{"compound": "YZrCl2", "space_group": "#160", "method": "DFT-LDA", "mean density of states in a window of roughly ±0.2 eV centred on EF [states/eV per atom]": 0.945, "⟨vF⟩ [10⁵ m/s]": 0.951}